Calculated properties

When CoMnO3(OH) (Pc) is calculated with HSE, the calculated E_gap is 2.70 eV. We ran HSE06+D3 on S3 Sb1 Sc1 (P2₁/m) and found that its calculated E_gap is 1.15 eV. When Na3CdOF3 (P4/mmm) is calculated with an optimally tuned hybrid with spin-orbit coupling, the calculated E_gap is 3.30 eV. When Cu2CoSe3 (P-3) is calculated with r2SCAN+rVV10, the calculated E_gap is 0.00 eV.